Computed values

r2SCAN+rVV10 with HSE06 band edges + a hydrogenic model with r2SCAN's band mass run on AlGaSb₂ in P4̄m2, no. 115, C_Sb, an ordered alloy (remark: spin-orbit coupling matters here, and is left out; this method missed its lab check) finished: acceptor level (0/1−) above Ev = 0.02 eV, acceptor level (0/1−) below Ec = 1.07 eV